Calculated properties

As measured, Ca2Sn (PbCl2 type, Pnma) has a band gap of 0.9 eV. As measured, Ca2Sn (Pnma) has a band gap of 0.9 eV (298 K, from conductivity slope or optical absorption edge, not stated which). At the HSE level, dicalcium stannide in #85 shows a computed least direct gap of 0.93 eV and a computed band gap with spin-orbit coupling of 0.70 eV.
At the HSE06+D3 level, InH2F5 in P21/m shows a computed least direct gap of 7.16 eV, a computed band gap with spin-orbit coupling of 7.15 eV, a density of 3.40 g/cm³ and an energy above competing phases of 36 meV/atom.